LDA on r2SCAN+rVV10 geometries run on Y in place of Zr paired with a vacancy of O at the 180° domain wall on (010) in polar orthorhombic (Pca21) ZrO2, with the tetragonal pattern kept and the polar layers in register, charge +1, defect at (0, 0, 0) and (-0.25, -0.25, 0.25) of the non-polar parent's cell, 3-fold O site, one defect per 54 Å² of wall, wall moving with oxygen staying in its cation tetrahedron (remark: not checked against measurements; the wall slides freely from some places; only estimated from the clean wall's barrier; uncorrected for its images' field, which can attract the wall) finished: ΔE_barrier for the DW to pass the defect, overall, easier direction = 1.262 eV, highest overall energy barrier for domain-wall motion past the defect in the harder direction = 1.276 eV
PBEsol on r2SCAN+rVV10 geometries run on La_Hf–V_O pair at the 180° domain wall lying in the (100) plane of the polar o-phase (Pca2₁) of HfO2, tetragonal mode preserved across the wall, polar layers in registry, charge state +1, defect pair at (0, 0, 0) and (0.25, -0.25, -0.25) in the nonpolar parent cell, 3-fold coordinated O site, one pair per 51 Å² of wall, wall motion with O remaining inside its cation tetrahedron (remark: not checked against measurements; the wall slides freely from some places; the fixed cell favours places midway through a step; depends on the cell's width; uncorrected for its images' field, which can attract the wall) finished: ΔE_barrier for the DW to pass the defect, overall, easier direction = 0.480 eV, highest overall energy barrier for domain-wall motion past the defect in the harder direction = 1.265 eV
LDA on r2SCAN+rVV10 geometries run on B in place of Al paired with Sc in place of Al at the 180° domain wall on (21-30) in wurtzite AlN, an IDB* with a kink every 2½ cells, whose step moves those kinks, charge 0, defect at (0.333, 0.667, 0) and (-0.333, 0.333, -0.5) of the non-polar parent's cell, one defect per 82 Å² of wall (remark: not checked against measurements) finished: ΔE_barrier for the DW to pass the defect, overall, easier direction = 1.130 eV, highest overall energy barrier for domain-wall motion past the defect in the harder direction = 1.257 eV, Eb of the pristine domain wall (same wall area) = 0.976 eV
LDA on r2SCAN+rVV10 geometries run on F substituting for O at the 180° domain wall on (100) in ferroelectric orthorhombic (Pca2_1) HfO2, with the tetragonal pattern reversed and the polar layers in register, charge +1, defect at (0.25, 0.75, 0.25) of the non-polar parent's cell, 3-fold O site, one defect per 51 Å² of wall, wall moving with oxygen crossing the cation plane (remark: not checked against measurements; the wall slides freely from some places; uncorrected for its images' field, which can attract the wall) finished: ΔE_barrier for the DW to pass the defect, overall, easier direction = 0.407 eV, highest overall energy barrier for domain-wall motion past the defect in the harder direction = 0.413 eV